Calculated properties

| Compound | Symmetry | measured | Method | Result |
|---|---|---|---|---|
| Ba3Mn2ZrO9 | P63/mmc | - | HSE06 | optical dielectric constant 4.97; index of refraction 2.23; birefringence Δn 0.147; below-bandgap Fresnel reflectance 0.145; electronic polarisability 27.2 Å³ per formula unit |
| hexagonal gadolinium hydroxide | - | - | HSE06 | optical dielectric constant 3.08; index of refraction 1.75; birefringence Δn 0.053; below-bandgap Fresnel reflectance 0.075; electronic polarisability 6.13 Å³ per formula unit |
| BS2 | P21/c | - | r2SCAN and r2SCAN+rVV10 | optical dielectric constant 4.27; ionic dielectric constant 0.36; index of refraction 2.07; birefringence Δn 0.704; below-bandgap Fresnel reflectance 0.121; electronic polarisability 7.60 Å³ per formula unit |
| monoclinic SrFe<sub>2</sub>(SeO<sub>3</sub>)<sub>4</sub> | P2/m | - | r2SCAN+U and HSE06 | optical dielectric constant 3.59; ionic dielectric constant 7.06; index of refraction 1.89; birefringence Δn 0.124; below-bandgap Fresnel reflectance 0.096; electronic polarisability 30.5 Å³ per formula unit |
| monoclinic AgZnInSe<sub>3</sub> | Cm | - | r2SCAN and r2SCAN+rVV10 | optical dielectric constant 7.80; ionic dielectric constant 2.97; index of refraction 2.79; birefringence Δn 0.046; below-bandgap Fresnel reflectance 0.223; electronic polarisability 25.6 Å³ per formula unit |
| Y2GeTe4 | C2/m | - | HSE06 | optical dielectric constant 11.3; index of refraction 3.36; birefringence Δn 0.324; below-bandgap Fresnel reflectance 0.293; electronic polarisability 42.2 Å³ per formula unit |
| Nd2O2Se | P-3m1 | - | HSE06 | optical dielectric constant 4.98; index of refraction 2.23; birefringence Δn 0.010; below-bandgap Fresnel reflectance 0.145; electronic polarisability 13.3 Å³ per formula unit |
| sodalite (Na<sub>4</sub>Al<sub>3</sub>Si<sub>3</sub>O<sub>12</sub>Cl) | - | refractive index 1.4802 (sodalite, single crystal, at 670 nm, natural, white) | HSE06 | optical dielectric constant 2.16; index of refraction 1.47; birefringence Δn 0.000; below-bandgap Fresnel reflectance 0.036; electronic polarisability 23.2 Å³ per formula unit |
| α-BeI2 | Ibam | refractive index 1.988 (orthorhombic, at 589 nm, greatest principal value) | r2SCAN and r2SCAN+rVV10 | optical dielectric constant 3.67; ionic dielectric constant 1.04; index of refraction 1.92; birefringence Δn 0.129; below-bandgap Fresnel reflectance 0.099; electronic polarisability 11.5 Å³ per formula unit |
| orthorhombic YAlS<sub>3</sub> | Pnma | - | r2SCAN | optical dielectric constant 6.82; ionic dielectric constant 12.7; index of refraction 2.61; birefringence Δn 0.056; below-bandgap Fresnel reflectance 0.199; electronic polarisability 15.1 Å³ per formula unit |
| perovskite YRuO<sub>3</sub> | - | - | PBEsol+U | optical dielectric constant 7.24; ionic dielectric constant 9.23; index of refraction 2.69; birefringence Δn 0.053; below-bandgap Fresnel reflectance 0.210; electronic polarisability 9.12 Å³ per formula unit |
| double perovskite Sr<sub>2</sub>YBiO<sub>6</sub> | - | - | HSE06 | optical dielectric constant 3.92; index of refraction 1.98; birefringence Δn 0.010; below-bandgap Fresnel reflectance 0.108; electronic polarisability 17.5 Å³ per formula unit |